Experiment gives Si (Fd-3m) a surface energy of 1.23 J/m² ({111} implied). We ran PW91 on the (001) surface of β-tin Si (10.6 Å thick film) (remark: doubtful: it includes the strain energy of another functional's geometry) and found that its specific surface energy is 0.74 J m-2. We ran MACE-MPA-0 (machine-learned potential) on the (11-20) surface of CoPd (P-6m2) (4.0 Å film) and found that its specific surface energy is 1.74 J m-2. When the (10-10) surface of Pd2Si (P-62m) (22.4 Å film) is calculated with SevenNet-0 (machine-learned potential), the specific surface energy is 1.05 J m-2. We ran PBEsol on the (010) surface of α-HGaO₂ (Pnma) (7.4 Å thick film) and found that its specific surface energy is 1.38 J m-2. When the (100) surface of ordered GaAs₀.₄Sb₀.₆ (Imm2) (4.2 Å thick film) is calculated with r2SCAN, the specific surface energy is 0.48 J m-2. When the (100) surface of SnO₂ (P4₂/nmc) (7.2 Å thick film) is calculated with r2SCAN (remark: doubtful: it includes the strain energy of another functional's geometry), the specific surface energy is 1.19 J m-2. We ran LDA on the (010) surface of RuRhCoAl₃ (Amm2) (6.2 Å thick film) (remark: doubtful: it includes the strain energy of another functional's geometry) and found that its specific surface energy is 2.60 J m-2. We ran MACE-MPA-0 (machine-learned potential) on the (101̄0) surface of PdCo₂ (P3̄m1) (6.8 Å thick film) and found that its specific surface energy is 1.88 J m-2. We ran EAM (force field) on the (001) surface of PdAg₂ (Immm) (4.3 Å thick film) and found that its specific surface energy is 1.16 J m-2. We ran PBE+D3 on the (100) surface of AgO₄I (I4̄2m) (10.4 Å thick film) (remark: doubtful: it includes the strain energy of another functional's geometry) and found that its specific surface energy is 0.38 J m-2. We ran PET-OMat-S (machine-learned potential) on the (112̄0) surface of PtNi₂CuAl₆ (P3m1) (8.2 Å thick film) and found that its specific surface energy is 1.41 J m-2. We ran r2SCAN+SOC on the (010) surface of Ta2Mo2AsP3 (Cm) (5.0 Å film) (remark: doubtful: it includes the strain energy of another functional's geometry) and found that its specific surface energy is 2.59 J m-2. We ran PET-OMat-S (machine-learned potential) on the (112̄0) surface of Co₂NiSi₆ (P3̄m1) (7.6 Å thick film) and found that its specific surface energy is 1.53 J m-2. We ran r2SCAN on the (100) surface of BaZnPF (P4/nmm) (8.3 Å film) (remark: doubtful: it includes the strain energy of another functional's geometry) and found that its specific surface energy is 0.67 J m-2. We ran PBE on the (001) surface of HfZr₂N₃ (I4/mmm) (13.8 Å thick film) and found that its specific surface energy is 1.47 J m-2. When the (10-10) surface of PbCdTe2 (R-3m) (6.5 Å film) is calculated with PBEsol (remark: doubtful: it includes the strain energy of another functional's geometry), the specific surface energy is 0.32 J m-2.